Computed values

Al4CuNi3 (Pmmm, no. 47), Ge-for-Al substitution (next to 8 Ni), 1 of 16 replaced by r²SCAN => substitution energy 1.29 eV
PuSb (Fm-3m), (001) surface, 12.3 Å film by r²SCAN (remark: doubtful: the cell isn't fully relaxed) => density of states within about 0.2 eV of the Fermi level 1.423 states/eV per atom, spin polarisation near the Fermi level 94.75 %, largest spin moment on one atom 4.996 μB
InCuPtMg (F-43m, no. 216) by r2SCAN+SOC => formation energy -0.43 eV/atom
Au3SnBi3 (R-3) by r²SCAN => formation energy 0.05 eV/atom
TiPdSi (Pnma), Nb substituting for Ti, 1 in 8 by r²SCAN => substitution energy 0.46 eV
TiZnIn2 (P4/mmm), Cd substituting for Zn, 1 in 8 by optB88-vdW => density of states within about 0.4 eV of the Fermi level 0.430 states/eV per atom
Hf5Ru4Co (P4/mmm), (110) surface, 4.5 Å film by PET-OMat-S (machine-learned potential) => surface energy 1.96 J/m2
VTi3C2N2 (P4/mmm, no. 123) by optB88-vdW => density of states within about 0.4 eV of the Fermi level 0.450 states/eV per atom
AgMg3Sr4 (P4/mmm, no. 123) by LDA => density of states within about 0.2 eV of the Fermi level 0.760 states/eV per atom
(110)-oriented AuPd4W surface (Pmmm, no. 47), 9.1 Å thick by LDA => density of states within about 0.2 eV of the Fermi level 0.598 states/eV per atom
SnSi5C2Ge4 (P1, no. 1), neutral vacancy on the Si sublattice (site 4 of 5), 24-atom simulation cell by r²SCAN => density of states within about 0.4 eV of the Fermi level 0.128 states/eV per atom
(010)-oriented CoFe2Mn2 surface (Fmmm, no. 69), 5.9 Å thick by GGA-PBEsol (remark: doubtful) => density of states within about 0.2 eV of the Fermi level 1.290 states/eV per atom, spin polarisation near the Fermi level 10.83 %, largest spin moment on one atom 2.806 μB
(001)-oriented MgCaGe surface (Pnma, no. 62), 4.1 Å thick by MS-B86bl => calculated smallest direct gap 0.483 eV
(001)-oriented Nb2Te surface (C2/m, no. 12), 9.5 Å thick by r²SCAN => density of states within about 0.2 eV of the Fermi level 0.356 states/eV per atom
La2Cr4Si3GeC2 (I4mm) by MACE-MPA-0 (machine-learned potential) => bulk modulus 136 GPa
(110)-oriented HgMnK2Cl6 surface (P-1, no. 2), 10.8 Å thick by HISS (remark: not the ground state) => electron affinity 3.60 eV
(10-10)-oriented OsLiF6 surface (R-3, no. 148), 4.6 Å thick by mBEEF (remark: doubtful: it includes the strain energy of another functional's geometry) => surface energy 0.24 J/m2
Au16Fe2Ti9 (I4/mmm, no. 139), small pair separation by r²SCAN (remark: doubtful) => density of states within about 0.4 eV of the Fermi level 0.486 states/eV per atom, spin polarisation near the Fermi level -25.95 %, net spin moment of the cell 0.745 μB, largest spin moment on one atom 2.647 μB
ordered IrGa0.75Al0.25 (P4/mmm, no. 123), neutral Al-on-Ga antisite defect (site 1 of 2), 32-atom simulation cell by MS-PBEl => density of states within about 0.4 eV of the Fermi level 0.310 states/eV per atom
SnZrSe4 (Pmn21, no. 31), atomically thin sheet, 1L by optB88-vdW => cleavage energy 0.36 J/m2
BiScO3 (R-3, no. 148), neutral vacancy on the Sc sublattice, 30-atom simulation cell by GGA-PBEsol (remark: doubtful) => net spin moment of the cell 0.440 μB, largest spin moment on one atom 0.070 μB
Sn8IrCa2 (P4/mmm, no. 123), Y-for-Ca substitution, 1 of 8 replaced by LAK (remark: doubtful: it includes the strain energy of another functional's geometry) => substitution energy -0.09 eV
Cu2MgO3 (Pmmn, no. 59) by optB88-vdW => density of states within about 0.4 eV of the Fermi level 0.381 states/eV per atom
Na3LaCl6 (R-3) by SevenNet-0+D3(BJ) (machine-learned potential) => lowest optical phonon at the zone centre (negative if imaginary) 70.57 cm⁻¹